Computed values

r2SCAN+rVV10 run on GdHIBr [No. 186] finished: formation energy = -1.56 eV per atom
r2SCAN meta-GGA run on BiInSbO6 [No. 102] finished: formation energy = -1.46 eV per atom
r2SCAN meta-GGA run on Rh4SnAs3 [No. 6] finished: formation energy = -0.53 eV per atom
r2SCAN meta-GGA run on LaYAg2 [No. 123] finished: formation energy = -0.29 eV per atom
r2SCAN+rVV10 run on C10H21NO7 [No. 4] finished: formation energy = -0.49 eV per atom
r2SCAN meta-GGA run on Lu3GaSe2 [Immm] finished: formation energy = -1.49 eV per atom
r2SCAN meta-GGA run on Ta7Cr [No. 166] finished: formation energy = 0.06 eV per atom
r2SCAN+rVV10 run on KLi2AsSe4 [No. 121] finished: formation energy = -0.90 eV per atom
r2SCAN meta-GGA run on Y5Mg4Pt2 [No. 55] finished: formation energy = -0.61 eV per atom
r2SCAN meta-GGA run on Ca2LaTaO6 [No. 148] finished: formation energy = -3.36 eV per atom
r2SCAN+rVV10 run on C23H16 [No. 4] finished: formation energy = 0.02 eV per atom
r2SCAN+rVV10 run on Rb3NpSb2Te6 [No. 12] finished: formation energy = -0.88 eV per atom